According to HSE, C substituting for N (site 1 of 2) in Mn2N (P-31m) (1 in 9) has a M_tot per cell of 55.16 Bohr magnetons and a maximum spin magnetic moment on a single atom of 3.231 Bohr magnetons. At the GGA-PBEsol level, orthorhombic SnIn₃Ag₄Au₂ (Amm2, No. 38) shows an average volume per atom of 19.5 Å³ per atom.